First-principles data

Within transition-state theory on rev-vdW-DF2//r²SCAN+rVV10, the etch step (*Si)SiCl3 → *SiCl + SiCl2(g) (SiCl2 leaving; once the site has reacted with 2 HCl) on (2×1) Si(100) with Cl on every dimer atom, one each (A = 1.18 nm² per surface cell) (remark: r2SCAN+rVV10 missed its lab check on barriers; includes the strain of a crowded layer) is found to have a log10 of the first-order rate constant k (s⁻¹) for crossing the barrier at 25 °C of -11.1, a log10 of the first-order rate constant k (s⁻¹) for crossing the barrier at 250 °C of -0.7 and a log10 of the first-order rate constant k (s⁻¹) for crossing the barrier at 600 °C of 4.8.
The reaction O-AlMe(OiPr)* + O3 → O-Al(OiPr)(CH2-OOOH)* (oxidant's insertion; following O-H* + AlMe2(OiPr) → O-AlMe(OiPr)* + CH4; the grafted Al is bonded to one O and one OH of the surface) on α-cristobalite SiO<sub>2</sub>(101) with 4.9 single Si-OH groups per nm² (lateral cell area of 1.63 nm²) was studied in transition-state theory on r²SCAN+rVV10 (remark: not checked against measurements; one determinant describes ozone poorly), where its log k (base 10, s⁻¹) referenced to the adsorbed state, T = 300 °C equals 8.4 and its log k (base 10, s⁻¹) referenced to the adsorbed state, T = 400 °C equals 9.0.
The reaction Ge (adatom) + Si (top layer) → Ge (top layer) + Si (adatom) (an adatom's exchange into the top layer) on clean Si(001)-2×1, strained by −3.0% in its plane (2.22 nm² cell) was studied in transition-state theory on RPBE//r²SCAN+rVV10 (remark: not checked against measurements; a spin crossing wasn't calculated; a structure isn't fully relaxed; its electronic state is in doubt), where its base-10 logarithm of the barrier-crossing rate constant in s⁻¹ at 400 °C equals 3.8, its base-10 logarithm of the barrier-crossing rate constant in s⁻¹ at 600 °C equals 5.9, its base-10 logarithm of the barrier-crossing rate constant in s⁻¹ at 800 °C equals 7.3 and its base-10 logarithm of the barrier-crossing rate constant in s⁻¹ at 1000 °C equals 8.2.